Computed values

We ran DFT (PBEsol) on rhombohedral SnGe3Te4 in R3m and found that its energy of mixing from GeTe and SnTe in the R3m structure is 24.04 meV/atom.